Simulation summary

BEEF-vdW + harmonic transition-state theory on rescaled rev-vdW-DF2 geometries and vibrations predicts that outward diffusion of N at the Si-terminated hexagonal MoSi2(10-11) surface (1.4 N atoms/nm², from the most stable subsurface site within 2.15 Å of the surface to the most stable surface site) (remark: not checked against measurements) has a rate constant at 200 °C expressed as log₁₀(k/s⁻¹) of 11.6, a rate constant at 300 °C expressed as log₁₀(k/s⁻¹) of 11.8 and a rate constant at 400 °C expressed as log₁₀(k/s⁻¹) of 12.0.